First-principles data

We ran r²SCAN on TiVIr2 in Cmcm and found that its electric field gradient Vzz at Ir is 8.55 ×10²¹ V/m², its Ir quadrupolar asymmetry parameter ηQ is 0.46, its absolute value of the nuclear quadrupole coupling constant of iridium is 169 MHz and its highest Ir NQR frequency is 87.2 MHz. We ran r²SCAN on the 193Ir Mössbauer spectrum of HfTiCo2Ir2Ga2 in P-4m2 and found that its ΔEQ(Ir) is 0.13 mm/s, its electric field gradient Vzz at Ir is 0.82 ×10²¹ V/m² and its Ir quadrupolar asymmetry parameter ηQ is 0.40. We ran r²SCAN+rVV10 with HSE06 band edges on the TaN(10-10) [P-62m]/cubic KMnF3(111) interface (remark: this method failed a lab check: a barrier's change between two metals on one substrate) and found that its Ec − EF at the interface is 2.26 eV and its EF − Ev at the interface is 2.81 eV. We ran HSE06 with spin–orbit coupling on valence-band holes in Sr4ZrN4 in P-1 and found that its maximum S²σ/τ at 900 K is 18 ×10¹⁰ W/(m K² s). When RuSbAs in Pmn2_1 is calculated with HSE06 with spin–orbit coupling, the intrinsic Seebeck coefficient along the c axis at 300 K is 679 uV/K, the intrinsic Seebeck coefficient along the c axis at 600 K is 460 uV/K and the intrinsic Seebeck coefficient along the c axis at 900 K is 353 uV/K. When CrNi6Cu in P4/mmm is calculated with r²SCAN with spin–orbit coupling, the magnetic anisotropy constant K is -0.040 MJ/m³ and the magnetic anisotropy energy (MAE) is -0.011 meV per magnetic atom. When O_N in Sr2PO3N in Pnma (growth conditions most conducive to defect formation) is calculated with r²SCAN with HSE06 band edges (remark: further charges may be stable), the E_form (EF at midgap) is 0.01 eV. When Sr8PdGa2 in C2/m is calculated with r²SCAN+rVV10, the D(EF) is 0.57 per eV per atom and the unrenormalised electronic heat capacity coefficient is 14.7 mJ/(mol K²). When the 193Ir Mössbauer spectrum of Ir2NiGa in P4/mmm is calculated with r²SCAN, the ΔEQ(Ir) is -0.36 mm/s, the electric field gradient Vzz at Ir is -2.33 ×10²¹ V/m² and the Ir quadrupolar asymmetry parameter ηQ is 0.24. We ran r²SCAN on La2Pt4AgSb3 in P-4m2 and found that its electric field gradient Vzz at La is -0.04 ×10²¹ V/m², its La quadrupolar asymmetry parameter ηQ is 0.79, its absolute value of the nuclear quadrupole coupling constant of lanthanum is 0.204 MHz and its highest La NQR frequency is 0.041 MHz. We ran r²SCAN with HSE06 band edges on Mn_Zn in silver zinc phosphate in P2_1 (Wyckoff 2a, (x, y, z) = (0.06, 0.69, 0.67), μi fixed by the compound's decomposition products) (remark: further charges may be stable) and found that its E_form (EF at midgap) is 0.78 eV. We ran r²SCAN with HSE06 band edges on Fe_Li in LiPrO2 in P2_1/c (remark: further charges may be stable) and found that its classical ΔEb for nonradiative electron capture at charge +2 is 0.67 eV. We ran r²SCAN on Yb4Rh7Ge6 in Im-3m and found that its Bader volume averaged over Yb sites is 14.1 Å3, its Bader volume averaged over Rh sites is 18.4 Å3 and its Bader volume averaged over Ge sites is 17.2 Å3. When HfCo5B2 in Immm is calculated with r²SCAN with spin–orbit coupling, the orbital moment μL of Hf for spins parallel to the c axis is -0.016 μ_B, the orbital moment μL of B for spins parallel to the c axis is -0.002 μ_B, the orbital moment per Hf atom (M ∥ a) is -0.015 μ_B and the orbital moment per B atom (M ∥ a) is -0.002 μ_B. When electron carriers in barite (barium sulfate) is calculated with HSE06 with spin–orbit coupling, the max. power factor/τ (Seebeck magnitude ≥ 100 μV/K, T = 300 K) is 2.8 ×10¹⁰ W/(m K² s). When La3CuGeSe7 (P63) is measured, the band gap is 2.0 eV (hexagonal, approximate value). We ran G0W0 from HSE06 on La3CuGeSe7 in P6_3 (r2SCAN+rVV10 optimized structure) and found that its calculated bandgap is 2.59 eV. When I4/mmm Sm2O2Te(103) on Ia-3d Y3Al5O12(110) is calculated with r²SCAN+rVV10, the work of separation is 1.29 J m⁻² and the interfacial dipole shift is 0.29 eV. When LaAuSi3 in I4mm is calculated with r²SCAN, the absolute value of the nuclear quadrupole coupling constant of gold is 89.2 MHz and the highest Au NQR frequency is 44.6 MHz. We ran r²SCAN on ZrTiNb in Pm and found that its D(EF) is 1.15 per eV per atom and its unrenormalised electronic heat capacity coefficient is 8.16 mJ/(mol K²). We ran r²SCAN on Th2CH in P3m1 and found that its net magnetic moment μ is 0.00 μB per atom. When NiCrTe3 in R-3 is calculated with r²SCAN with spin–orbit coupling, the magnetic anisotropy constant K is 1.99 MJ/m³, the magnetic anisotropy energy (MAE) is 0.74 meV per magnetic atom, the magnetocrystalline anisotropy field μ₀H_A is 12 T, the magnetic hardness parameter is 3.95 and the BH_max limit is 32 kJ/m³. We ran HSE06 with spin–orbit coupling on valence-band holes in cadmium oxide in P3m1 and found that its S at carrier concentration 1e+18 cm⁻³ and T = 600 K is 723 uV/K, its S at carrier concentration 1e+19 cm⁻³ and T = 600 K is 525 uV/K, its S at carrier concentration 1e+20 cm⁻³ and T = 600 K is 330 uV/K and its S at carrier concentration 1e+21 cm⁻³ and T = 600 K is 158 uV/K. We ran r²SCAN+rVV10 on Ba8Rh2Ir in C2/m and found that its Rh quadrupolar asymmetry parameter ηQ is 0.67, its electric field gradient Vzz at Ir is -13.1 ×10²¹ V/m², its Ir quadrupolar asymmetry parameter ηQ is 0.26, its absolute value of the nuclear quadrupole coupling constant of iridium is 259 MHz and its highest Ir NQR frequency is 131 MHz. We ran r²SCAN on Tl3CrTi2S6 in C2/m and found that its distance to the convex hull is 18 meV per atom, its atomization energy per atom is 4.15 eV/atom, its D(EF) is 0.41 per eV per atom, its unrenormalised electronic heat capacity coefficient is 11.5 mJ/(mol K²), its mass density is 6.19 g/cm3 and its SOC-corrected formation energy is -1.055 eV/atom. We ran r²SCAN with spin–orbit coupling on NiPt6Ge in Fmmm and found that its orbital moment μL of Ni for spins parallel to the c axis is 0.014 μ_B and its orbital magnetic moment of nickel with spins along the b axis is 0.010 μ_B. When Fm-3m GeTe(100) on R3m ZrCl2(0001) is calculated with r²SCAN+rVV10, the interfacial dipole shift is 0.13 eV. When Sr2CrN3 in Cmcm is calculated with r²SCAN with spin–orbit coupling, the magnetic anisotropy constant K is 0.059 MJ/m³ and the magnetic anisotropy energy (MAE) is 0.036 meV per magnetic atom. We ran r²SCAN on the 197Au Mössbauer spectrum of Sc8CoAu2 in C2/m and found that its ΔEQ(Au) is -2.25 mm/s, its electric field gradient Vzz at Au is -20.3 ×10²¹ V/m² and its Au quadrupolar asymmetry parameter ηQ is 0.50. We ran r²SCAN with spin–orbit coupling on CrFe5Co6 in Immm and found that its orbital moment μL of Cr for spins parallel to the c axis is -0.016 μ_B and its orbital moment per Cr atom (M ∥ a) is -0.017 μ_B. When Sr2PtZn3Ge4 in P-4m2 is calculated with r²SCAN, the electric field gradient Vzz at Pt is -1.51 ×10²¹ V/m² and the Pt quadrupolar asymmetry parameter ηQ is 0.00. We ran r²SCAN on PtCuAuIn in I-4m2 and found that its electric field gradient Vzz at Pt is 5.62 ×10²¹ V/m² and its Pt quadrupolar asymmetry parameter ηQ is 0.00. When SrRhF6 in P-1 is calculated with HSE, the calculated bandgap is 2.28 eV.